Computed values

Crystal & Symmetry & Functional & Remark & Formation energy referenced to the P-43m phases of Na3CaYS4 and Cu3CaYS4 [meV per atom] \\
\hline
YCaCuNa2S4 & P-42m & PET-OMAD-S (machine-learned potential) & doubtful: the cell and its end members may not have kept one structure & -28.84 \\